Formula & Case & Theory & Remark & Result \\
\hline
the gas-phase dissociation SeO2Br2 → SeOBr2 + O & - & PBE0-D3(BJ)//ωB97X-D3(BJ) & not checked against measurements & energy required to break the bond at T = 0 K 2.21 eV \\
gas-phase reaction Mo(CO)5(NMe3) → Mo(CO)4(NMe3) + CO & - & PBE0-D3(BJ) & - & R(Mo-C_LG) in the reactant, LG = leaving group 2.039 Å; total Wiberg-Mayer bond order to the leaving ligand 0.83; relaxed force constant of the dissociating bond 205 N/m; Q$_{Bader}$(L), L = leaving ligand, reactant geometry -0.28 e; bond snapping energy (electronic, unrelaxed fragments) 191 kJ mol⁻¹ \\
SiF⁻ formation by electron attachment to gas-phase SiFCl with loss of a neutral chlorine atom & - & ωB97M-V//ωB97X-D3(BJ) & not checked against measurements & thermochemical threshold at 0 K 4.00 eV \\
gaseous GeH(PH3) & name: hydrido(phosphine)germanium & ωB97M-V//ωB97X-D3(BJ) & not checked against measurements; a ground state's spin is unsure & electron affinity (adiabatic) 0.53 eV \\